Computed values

Compound, Functional, Remark, Segregation energy relative to the most stable site in bulk Ir (negative = favourable) [eV]
hydrogen diffusion along the Σ11 (113)[1-10] symmetric tilt grain boundary in face-centered cubic iridium, DFT-r2SCAN, this method missed its lab check, -0.43